Calculated properties

At the PBEsol level, tetragonal Fe7InCN (No. 131) shows an E_form of -0.03 eV/atom.

According to HSE06, cubic Ga4As3N (No. 221) (remark: doubtful: it includes the strain energy of another functional's geometry) has an E_form of 0.33 eV/atom.

At the HSE06 level, monoclinic LaC2 (No. 12) (on the lattice of YC2) shows an electronic DOS in a window of about ±0.2 eV centered on the Fermi energy of 0.098 states/eV per atom.

According to MACE-MPA-0+D3(BJ) (machine-learned potential), AlBr2I (C2/m) has an E_form of -1.26 eV/atom.